DFT results

According to HSE06, Hg₂O₆PdPu (C2/m, #12) has a calculated min. direct gap of 2.00 eV.
At the r²SCAN+rVV10 level, C₁₂H₁₆ClCuN₄O₅ (P1̄, #2) shows a calculated min. direct gap of 3.63 eV.